{"formula": "AlIn5As4Sb2", "sg": "C222", "xc": "SevenNet-l3i5 (machine-learned potential)", "isotropic aggregate V_P [km/s]": 3.723, "polycrystalline transverse sound velocity [km/s]": 1.903, "Debye temperature from elastic constants [K]": 202.7}
{"formula": "diamond cubic Si", "sg": "Fd-3m", "case": "(001) surface, 10.9 Å film, hydrogen-capped", "xc": "HSE06@PBE", "calculated min. direct gap [eV]": 1.837, "lab value": "bulk Si (Fd-3m): smallest direct gap = 3.4 eV (298 K, at Γ)"}
{"formula": "Pt4O4Se3S", "sg": "P3m1", "xc": "LDA", "remark": "doubtful: the gap is so narrow that the bands may be crossed or inverted", "calculated E_gap [eV]": 0.09}
{"formula": "YLiSi", "sg": "P-62m", "xc": "optB88-vdW", "remark": "doubtful", "DOS within ~0.2 eV of E_F [states/eV per atom]": 0.088}
{"formula": "PbSiGe2(11-20) surface", "sg": "P3m1", "case": "6.3 Å thick film", "xc": "PBEsol", "N(E_F) [states/eV per atom]": 0.520}
{"formula": "LaYGeI2", "sg": "R3m", "case": "2D sheet, 2-layer stack", "xc": "PBE+D3(BJ)", "energy of cleavage [J/m^2]": 0.24}
{"formula": "Ag3PS4", "sg": "Pmn21", "case": "(100) surface, 15.1 Å film", "xc": "r2SCAN", "mean nearest-neighbor separation [Å]": 2.219, "vertical distance between the film's topmost and bottommost nuclei [Å]": 14.92, "smallest interatomic separation [Å]": 2.015}
{"formula": "Y2In2AlN5", "sg": "C2/m", "xc": "SevenNet-0+D3(BJ) (machine-learned potential)", "atomic volume [Å3/atom]": 12.4}
{"formula": "CoNiSi2(100) surface", "sg": "Pmn21", "case": "4.7 Å thick film", "xc": "PBE", "surface energy σ [J/m^2]": 1.94}
{"formula": "Li4C2PN3", "sg": "Amm2", "xc": "PET-OMat-S (machine-learned potential)", "atomic volume [Å3/atom]": 14.7}
{"formula": "HfSnO4", "sg": "P21/m", "case": "(010) surface, 3.5 Å film", "xc": "RPBE", "remark": "doubtful: it includes the strain energy of another functional's geometry", "surface energy σ [J/m^2]": 0.77}
{"formula": "YAlO3(11-20) surface", "sg": "R-3c", "case": "5.3 Å thick film", "xc": "PBE", "IP [eV]": 6.23}